DFT results

TiN(111), with a full layer of F in the places of the next N, MoF6 adsorbed, 0.93 nm² cell by r2SCAN+rVV10 (remark: includes a rearrangement of the surface) -> change in the cell's dipole moment on adsorption (positive if its positive end points outward) -0.83 e Å, change in work function on adsorption 1.61 eV, zero-point correction to the adsorption energy -0.01 eV, harmonic entropy of adsorption (250 °C, 1 bar) -152 J/(mol K)
amorphous HfO2 surface bearing 6.7 OH groups per nm², pinacolborane adsorbed, cell footprint 1.19 nm² by r2SCAN+rVV10 (remark: includes a surface proton's move; one patch of a glass that a learned potential made) -> change in the cell's dipole moment on adsorption (positive if its positive end points outward) 0.24 e Å, zero-point correction to the adsorption energy 0.05 eV